| formula | symmetry | theory | result |
|---|---|---|---|
| Rb₃HgZn₂F₉ | P3̄m1, No. 164 | DFT (r2SCAN) | electrons per atom (filled shells, Rb 4p) 6.0; band centre from the valence band top (filled shells, Rb 4p) -8.19 eV; electrons per atom (filled shells, Hg 5d) 9.9; band centre from the valence band top (filled shells, Hg 5d) -4.29 eV; electrons per atom (filled shells, Zn 3d) 10; band centre from the valence band top (filled shells, Zn 3d) -3.45 eV |
| KCa₂TcN₄ | Pmn2₁, No. 31 | DFT (r2SCAN) | electrons per atom (filled shells, K 3p) 6.0; band centre from the valence band top (filled shells, K 3p) -13.03 eV; electrons per atom (filled shells, Tc 4d) 4.5; band centre from the valence band top (filled shells, Tc 4d) -3.82 eV; electrons per atom (filled shells, N 2p) 4.3; band centre from the valence band top (filled shells, N 2p) -1.65 eV |